Calculated properties

Within harmonic transition-state theory on rev-vdW-DF2, the surface reaction CH3NH2_ads → CH2NH2_ads + H_ads on single-crystal Ru(10-15) (remark: this method missed its lab check on barriers) is found to have a log10 of the forward rate constant in s⁻¹ (200 °C) of 8.4, a log10 of the forward rate constant in s⁻¹ (300 °C) of 9.0, a log10 of the forward rate constant in s⁻¹ (400 °C) of 9.4, a log10 of the backward rate constant in s⁻¹ (300 °C, per site at unit coverages) of 4.7 and a log10 of the reaction probability per collision from the gas (300 °C) of 0.0.